Computed values

crystal & symmetry & case & theory & remark & result \\
\hline
hydroxylated (101) face of α-cristobalite SiO$_{2}$ with 4.9 OH nm⁻² present as single silanols & - & band of the O-H stretch of weakly hydrogen-bonded OH bonded to Hf and Si (one mode per cell) at the reacting site after the step Hf-O-H* + AlMe3 → Hf-O-AlMe2* + CH4 (earlier: HfCl4 binds at O-H and loses Cl as HCl, then H2O replaces the grafted group's Cl with OH, releasing HCl (three times)), in-plane cell area of 1.6 nm² & r2SCAN+rVV10 & such values missed their lab check in r2SCAN+rVV10; the product may have lower forms & vibrational frequency in the harmonic approximation 3634 cm^-1; harmonic band position after H → D exchange 2645 cm^-1 \\
SiO$_{2}$ on 4H-SiC(0001) and (000-1) & - & C atom (bonded to 1 C at 1.58 Å and 3 Si at 1.91 to 1.95 Å; 1.7 Å from the defect's centre; 3.2 Å into the 4H-SiC from the interface at the C face (000-1) of 4H-SiC) at a Si vacancy (charge +1; spin moment 1 μB; 3.8 Å into the 4H-SiC from the interface at the C face (000-1) of 4H-SiC) in a stack & PBEsol ΔSCF on HSE06 geometries & atoms' shifts narrowly missed their lab check; one small model of the interface; atoms move off their sites & C 1s initial-state shift referenced to the same atom without the defect 1.15 eV; final-state contribution to the C 1s core-level shift relative to the same atom without the defect -0.10 eV \\
otherwise clean Si(001)-2×1 with in-plane strain ε∥ = +3.0% & - & reaction SiH3* → SiH2* + H* (decomposition of an adsorbed fragment; the group's H moves to a surface Si atom that is two bonds from its site) at the two atoms of one dimer (Si-SiH3 and Si-H), A = 2.51 nm² per surface cell & HSE06-D3(BJ)//r2SCAN+rVV10 & not checked against measurements; a bare dimer is flat rather than buckled in some state; on this stretched face a flat dimer may be lower & reaction energy to the product, at the best site found -0.70 eV \\
wurtzite zinc(II) oxide & #186 & Ag–Na complex (AgZn–NaZn), spin-1/2 center with charge -1, near-Cs symmetry & r2SCAN on HSE06 geometries & sensitive to the k-mesh & total silver spin population 0.37 electrons; total sodium spin population 0.00 electrons; total oxygen spin population 0.59 electrons; total zinc spin population 0.04 electrons \\
amorphous In-Ga oxide (In:Ga = 2:1) & - & In atom (bonded to 4 O and 1 H; to 5 O without the defect; 1.97 Å from the defect) at interstitial H (charge -1; as H on metal; nearest metals In at 1.9 Å, In at 2.0 Å, In at 2.3 Å, Ga at 3.2 Å and In at 3.3 Å) & r²SCAN & such values missed their lab check, which had only other elements; a learned potential made the glass; usually not the lowest form at this charge & ¹¹⁵In quadrupolar coupling constant C_Q -219 MHz; asymmetry parameter η of the electric field gradient tensor 0.63 \\
x = 1.75 composition of a-SiOₓ modeled by Si$_{40}$O$_{70}$ & - & reaction Si-Si + HBr → Si-Br + H-Si of one molecule with one Si-Si bond, selected typical bond: 2.38 Å, target Si coordination: 3 O and 1 Si, leaving Si coordination: 3 O and 1 Si, angles to the bond at the leaving atom: 107°, 108°, 118° & PBE0-D3(BJ) on r2SCAN+rVV10 geometries & the glass is a bond-switching model & calculated E$_{g}$(Γ) before the molecule arrives 6.54 eV; calculated band gap E$_{g}$ of the simulation cell (Γ point, pre-reactive complex) 6.49 eV; calculated electronic gap of the cell at k = 0 in the transition state (TS) 5.36 eV; calculated Γ-point band gap of the product supercell 6.43 eV \\
ordered Ga$_{0.25}$Al$_{0.75}$P & #215 & Ni in an interstitial position ($\mathrm{Ni_{i}}$), ordered alloy & DD-RSH-CAM & a lower state may be missing; this method missed its lab check on levels & no-phonon line energy for electron trapping by the defect in charge state +2 1.73 eV; Franck–Condon shift for electron capture at charge +2 0.19 eV; average phonon energy for electron capture in charge state +2 41 meV; lower bound on the Huang–Rhys factor S for electron capture in charge state +2 4.7; configuration-coordinate crossing-point barrier for electron capture by the +2 charge state 3.04 eV; luminescence peak if a centre of charge +2 captures an electron radiatively 1.53 eV \\
a-Si$_{3}$N$_{4}$ with 4.3 NH$_{2}$/nm² and 4.3 NH/nm² & - & etch step (*N)2(*NH)SiF + HCl(g) → (*N)2SiClF···*NH2 (HCl adding across the Si-N back bond (to *NH)), Si bound before reaction to one F (1.61 Å) and three N (1.70, 1.78 and 1.82 Å), 1.16 nm² in-plane cell & r2SCAN+rVV10 & not checked against measurements; its edge-sharing tetrahedra may be unusually reactive; one patch of a glass that a learned potential made; one site of one small amorphous model; other bonds change too; the surface is metastable, as it has a lower form & E$_{rxn}$ (product minus isolated reactants) -2.36 eV \\
amorphous oxide of Ga and Zn in the atomic ratio 5:1 & - & 12 Zn atoms, defect-free quenched configuration #6 & HSE06 on r2SCAN geometries & such values missed their lab check; a learned potential made the glass & mean absolute ⁶⁷Zn quadrupolar coupling constant C_Q over all sites 20.1 MHz; average magnitude of C_Q(⁶⁷Zn) for the 6 Zn atoms bonded to 4 O 17.6 MHz; average magnitude of C_Q(⁶⁷Zn) for the 4 Zn atoms bonded to 5 O 21.7 MHz \\
Al1 Mo3 & #223 & vacancy-mediated Be diffusion, from substitutional Be on the Mo sublattice plus an Mo vacancy, the most stable pair having Be on an Al site & RPBE on r2SCAN geometries & not checked against measurements; an upper bound; activation energies built on it missed their lab check & migration barrier in all three dimensions 2.57 eV; highest saddle-point energy for solute jumps, relative to the most stable solute–vacancy pair 2.00 eV \\
Si–Ge bond oxidation in Si(GeH$_{3}$)(OH)$_{2}$-GeH$_{3}$ (SiGe model cluster) by aqueous HO$_{2}$⁻ & - & etchant conc. 1 M, multistep oxidation, 0 extra explicit H2O & LC-ωPBE-D3(BJ)/SMD//B3LYP-D4 & this method missed its lab check; with so few waters the separated reactants lie too high, so the etchant seems too reactive & reactant-complex free energy at 25 °C, referenced to the free reactants -23.9 kJ/mol; ΔG$_{TS1}$ referenced to the separate reactants (Si–O bond making and H transfer, T = 25 °C) 11.4 kJ/mol; G$_{rel}$ of the intermediate (adduct, 25 °C, separated reactants as reference) -26.2 kJ/mol; Gibbs energy at 25 °C of the 2nd TS (forming bond Ge–O, breaking bonds Si–Ge and O–O, one hydrogen transfer) minus that of the separated reactants 10.1 kJ/mol; ΔG of the product complex vs. separated reactants (25 °C) -489.8 kJ/mol \\
zinc-blende GeSi & F-43m & Ta on Si's site & HSE06 & - & full width at half maximum of the emission band at 300 K for hole capture at charge -1 0.16 eV \\
ferroelectric Pca2_1 ZrO$_{2}$(001) film sandwiched between Ti-terminated TiN(111) electrodes under short-circuit conditions & - & 8 cation planes thick, rock-salt TiN strained to fit the film, abrupt single-domain model, polarization counted from cubic fluorite, with 1/2 F added for each outermost cation at its top interface, polarized away from the top interface & LDA on r2SCAN+rVV10 geometries & not checked against measurements; a band edge is near the Fermi level in r2SCAN+rVV10, so carriers may spill into the film & out-of-plane electric field E$_{z}$ inside the film (negative if antiparallel to P) -2.0 MV/cm \\
an O vacancy near the interface of amorphous Al2O3 on β-Ga2O3(-201) & - & 3.3 Å into the β-Ga2O3 from interface 1, at a site bonded to 3 Ga & HISS & one site in one model; the same calculation in HSE06 missed its lab check & ε(+2/0) above the β-Ga$_{2}$O$_{3}$ valence band maximum 3.76 eV \\
near-interfacial nitrogen vacancy in the Si$_{3}$N$_{4}$/GaN(1$\bar{1}$00) system & - & 5.2 Å deep in the a-Si$_{3}$N$_{4}$ layer measured from interface 2, bonded to 3 Si & HSE06 & one site in one model; its rebonding leaves an atom further out short of a bond & total spin magnetisation in charge state +2 1 μB; d(Si–Si), shortest across the vacancy in the +2 charge state 3.11 angstrom; largest local magnetic moment by Hirshfeld analysis, on Si, charge state +2 0.55 μB \\
trimolybdenum silicide & #223 & Mn solute, rich limits from the elemental reference phases or the onset of spontaneous vacancy formation, neglecting secondary compound phases & optB86b-vdW on r2SCAN geometries & the same calculation in r2SCAN missed its lab check; this route is in doubt & equilibrium activation energy Q for diffusion via Mo vacancies in the Mo-rich limit, measured from its lowest-energy site 4.57 eV; Si-rich equilibrium activation enthalpy of diffusion via V_Mo, with its most stable site as the zero of energy 3.96 eV \\